Crystal & Case & Method & Minimum N-W distance [Å] & Bader charge of the N solute [e] & Segregation-induced normal expansion of the grain boundary, relative to the undecorated boundary [Å] \\
\hline
nitrogen-containing Σ = 7 (321)[-111] symmetrical tilt boundary in body-centred cubic W & interstitial dopant, areal concentration 5.32×10¹⁸ m⁻² & r2SCAN & 2.05 & -1.48 & 0.13 \\